Calculated properties

polar orthorhombic (Pca21) ZrO$_{2}$ with Ga on 6.25% of the cation sites and compensating vacancies on 1.56% of the O sites, clamped to the polar phase's (111) plane at 0% biaxial strain, in its own lowest orientation, one quasi-random Zr30Ga2O63 cell
functional: DFT (LDA)
remark: not checked against measurements
total energy difference with respect to the Pca2_1 ferroelectric film: 0.0 meV per formula unit

AbA–BcB–CaC–BcB–AbA–BcB-stacked 6-layer MoS$_{2}$ slab, sites lettered from the bottom, anions in capitals
functional: HSE06 on r²SCAN+rVV10 geometries
remark: not checked against measurements
theoretical band gap E$_{g}$: 1.46 eV

zinc blende ZnS in No. 216, germanium substitutional on sulfur (Ge$_{\mathrm{S}}$)
functional: DFT-HSE06
remark: this charge state isn't settled
d$_{min}$(Ge–S), q = +4: 2.41 Å
Δr(Ge) from the lattice site, q = +4: 1.86 Å
d$_{min}$(Ge–Zn), q = +1: 2.59 Å
Δr(Ge) from the lattice site, q = +1: 0.02 Å
d$_{min}$(Ge–Zn), q = 0: 2.37 Å
Δr(Ge) from the lattice site, q = 0: 0.08 Å

SiO$_{2}$(101) (α-cristobalite, 4.9 single silanols/nm²), band of the symmetric C-H stretch of CH3 bonded to C (one mode per cell) at the reacting site after the step O-SiMe3* + ZnEt2 → O-ZnEt* + SiMe3Et (earlier: SiMe3(NMe2) binds at O-H and loses NMe2 as HNMe2), 1.6 nm² cell
functional: DFT-PBEsol
remark: not checked against measurements; the product may have lower forms; rough, from few k-points
IR intensity per cell summed over both in-plane directions: 30 km/mol

HfO$_{2}$ in the tetragonal P42/nmc structure with La replacing 12.5% of the cations, charge-balanced by vacancies on 3.12% of the O sites, clamped to the polar phase's (001) plane at +2% biaxial strain, in its own lowest orientation, one quasi-random Hf28La4O62 cell
functional: HSE06 on r²SCAN+rVV10 geometries
remark: not checked against measurements; the polar phase is strongly distorted; the tetragonal cell is distorted, and is tetragonal only on average
HOMO energy relative to the polar Pca2_1 film, anion-aligned: -0.01 eV
E$_{CBM}$ − E$_{CBM}$(polar Pca21 film), aligned at the anions: 0.30 eV

gaseous ZnCl2(NMe3), name: dichloro(trimethylamine)zinc
functional: binary-encounter-Bethe (BEB) theory on Hartree-Fock orbitals with an ωB97M-V threshold
remark: not checked against measurements
rate coefficient for ionization by electron impact (Maxwell–Boltzmann distribution, k_BT_e = 2 eV): 3.3e-16 m³/s
rate coefficient for ionization by electron impact (Maxwell–Boltzmann distribution, k_BT_e = 3 eV): 3e-15 m³/s

bixbyite In$_{2}$O$_{3}$, zinc–zinc complex (Zn$_{\mathrm{In}}$–Zn$_{\mathrm{In}}$), charge -1, spin 1/2, on the In site with 6 O at a mean 2.18 Å and the In site with 6 O at a mean 2.19 Å, about C1 symmetry, nucleus: In with 6 O at 2.15 to 2.26 Å, 4.06 Å from the atom with the most spin
functional: DFT-HSE06
remark: this charge is never the stable one
C$_{Q}$(¹¹⁵In): -121 MHz
quadrupolar asymmetry parameter η$_{Q}$: 0.83
spin density integrated over the atom's Voronoi cell: -0.001 electrons
l = 0 projected spin population in the atom's PAW sphere: -0.002 electrons
p-orbital spin population in the atom's PAW sphere: -0.001 electrons
atomic d spin population ρ$_{d}$ (PAW sphere): 0.001 electrons

4H-SiC, vacancy–phosphorus complex (V$_{\mathrm{Si}}$–P$_{\mathrm{Si}}$), on the hexagonal site of Si and the quasi-cubic site of Si, net spin 1 μB at charge -2 and 0 μB at charge -3
functional: DFT-HSE06
remark: such values missed their lab check
Franck–Condon shift d$_{FC}$ in charge state -2, from the geometry of charge state -3: 0.37 eV
S$_{HR}$ in charge state -2, from the geometry of charge state -3: 4.8
effective vibrational quantum ħΩ at charge -2 along the generalized coordinate Q between charge states -2 and -3: 67 meV
Franck–Condon shift d$_{FC}$ in charge state -3, from the geometry of charge state -2: 0.40 eV
S$_{HR}$ in charge state -3, from the geometry of charge state -2: 5.1
effective vibrational quantum ħΩ at charge -3 along the generalized coordinate Q between charge states -2 and -3: 73 meV

reaction Ru(Me-amd)2(CO)2* → Ru(Me-amd)(CO)2* + Me-amd* on Ru/Si-terminated CsCl-type RuSi(110), Me-amd: N,N'-dimethylacetamidinate
functional: rev-vdW-DF2
remark: this method missed its lab check; the path may rise further; only an estimate, as no saddle converged
activation energy from the adsorbed reactant: 0.37 eV
E$_{TS}$ − E(gas-phase reactant): -0.92 eV

a-InGaO (In:Ga = 3:1), In atom (bonded to 5 O; 3.93 Å from the defect) at interstitial H (charge -1; as H on metal; nearest metals In at 1.9 Å, In at 1.9 Å, In at 2.4 Å, In at 3.1 Å and In at 3.2 Å)
functional: HSE06 on r²SCAN geometries
remark: such values missed their lab check, which had only other elements; a learned potential made the glass; usually not the lowest form at this charge
¹¹⁵In quadrupolar coupling constant C_Q: -167 MHz

a-GaZnO (Ga:Zn = 5:1), Zn atom (with a share of the trapped electrons; neighbours O at 2.02, 2.02 and 2.03 Å; nearest metal Ga at 2.43 Å; 2.66 Å from the defect) at interstitial H (charge -1; as a hydroxyl; nearest metals Ga at 2.3 Å, Ga at 2.4 Å, Ga at 2.6 Å, Zn at 2.7 Å and Ga at 3.1 Å)
functional: HSE06 ΔSCF on r²SCAN geometries
remark: not checked against measurements; a learned potential made the glass; metals trap two of the electrons; without the cell's charged background, about 0.2 eV higher per unit of positive charge
Zn 2p XPS binding energy shift vs. the mean over Zn atoms in the defect-free film: -0.39 eV

Ba- and Mo-codoped o-HfO$_{2}$ (Pca2₁), Ba at 3.12% and Mo at 3.12% of the cation sublattice, stress-free, one quasi-random Hf30BaMoO64 cell, single domain, axis 1 the long one and 3 along the polarization as counted from fluorite
functional: DFT-HSE06
remark: not checked against measurements
stress-form piezoelectric constant (e31): -5.10 C/m²
stress-form piezoelectric constant (e32): -2.58 C/m²
stress-form piezoelectric constant (e15): -0.70 C/m²
stress-form piezoelectric constant (e24): 0.49 C/m²

W(110), with half a layer of O in threefold hollows (2×1), F atom (in F5Mo; bonded to Mo, and to W of the surface; one of 2 alike) of reacted MoF6 (split into F5Mo (on O and W) and F (on W)), coverage 0.88 per nm²
functional: PBEsol ΔSCF on r²SCAN+rVV10 geometries
remark: its lab check passed, but had no case like this; other products may be lower
F 1s BE (vs. E$_{F}$, one-point calibration to experiment): 684.63 eV

monoclinic ZrO$_{2}$ in No. 14, yttrium–yttrium complex (Y$_{\mathrm{Zr}}$–Y$_{\mathrm{Zr}}$), charge -1, spin 1/2, about C1 symmetry
functional: PBEsol on HSE06 geometries
remark: this charge is never the stable one
integrated spin density summed over all O sites: 1.04 electrons
integrated spin density summed over all Y sites: -0.01 electrons
integrated spin density summed over all Zr sites: -0.04 electrons

beta-Ga$_{2}$O$_{3}$ in No. 12, lithium–calcium complex (Li$_{\mathrm{i}}$–Ca$_{\mathrm{Ga}}$), charge +1, spin 1/2, on the Ga site with 6 O at a mean 2.00 Å, about C1 symmetry, nucleus: Ga with 6 O at 1.94 to 2.07 Å, 4.39 Å from the atom with the most spin
functional: DD-PBE0 on HSE06 geometries
remark: the isotropic part lacks core polarization
isotropic hf interaction constant a of ⁶⁹Ga: -8.60 MHz
anisotropic part (A∥ − a$_{iso}$)/2 of the ⁶⁹Ga hyperfine interaction: 0.75 MHz

BaF$_{2}$ in No. 225, fluorite-type structure, in tension along [100], other stresses relaxed
functional: DFT-r2SCAN
remark: past the first instability in r2SCAN
Cauchy stress at 17.5% tensile strain: 13.0 GPa
Cauchy stress at 20% tensile strain: 15.1 GPa
Cauchy stress at 22.5% tensile strain: 17.1 GPa
Cauchy stress at 25% tensile strain: 19.1 GPa
Cauchy stress at 27.5% tensile strain: 21.0 GPa
Cauchy stress at 30% tensile strain: 22.8 GPa